Calculated properties

r²SCAN gives NbCr₂B₄ (#71) an average volume per atom of 9 Å³ per atom.
r2SCAN+rVV10 gives CaYbPBr (#160) a calcium 3d density of states at the Fermi energy per eV per calcium atom of 0.014, an ytterbium 5d density of states at the Fermi energy per eV per ytterbium atom of 0.014, an ytterbium 4f density of states at the Fermi energy per eV per ytterbium atom of 1.72, a phosphorus 3p density of states at the Fermi energy per eV per phosphorus atom of 0.011 and a bromine 4p density of states at the Fermi energy per eV per bromine atom of 0.003.
r²SCAN gives Y2CuGa (P21/m) an avg. Bader vol. (Y) of 17.8 Å^3, an avg. Bader vol. (Cu) of 25.6 Å^3 and an avg. Bader vol. (Ga) of 30.1 Å^3.
r2SCAN shifted to the HSE06 gap predicts that Sm₃NbO₄S₃ (#33) (remark: 4f levels left out) has a direct-transition absorption onset at α = 1 × 10⁴ cm⁻¹ of 3.58 eV, a calculated blueshift of the absorption onset from the bandgap of 0.07 eV, a direct-transition absorption onset at α = 10 × 10⁴ cm⁻¹ of 3.68 eV, a 589 nm absorption coefficient due to k-conserving transitions of 0.00 per μm and a theoretical maximum power conversion efficiency of a 0.5 μm thick solar cell from direct absorption of 1.0 %.
r²SCAN predicts that TaPt8Al2 (C2/m) has a real part of the dielectric constant at a wavelength of 633 nm of 6.2 and an Im(ε) at 633 nm of 27.
HSE06 predicts that Sn₂SeBrCl (#13) has a calculated E_gap of 1.4 eV.
r²SCAN gives ordered Ba₀.₅Sr₂.₅Au₂ (#12) a plasma frequency ωp of 2.55 eV, an rms Fermi velocity ⟨v_F²⟩^(1/2) of 3.45 ×10⁵ m/s, a figure of merit ρ0λ of 27.8 ×10⁻¹⁶ Ω m², a smallest intraband plasma frequency of 2.14 eV, a maximum Drude plasma frequency of 2.95 eV and a resistivity–mean free path product along the best axis of 22.0 ×10⁻¹⁶ Ω m².
HSE06 predicts that KCuGa2Cl8 (P-3) has a calculated E_gap of 3.6 eV.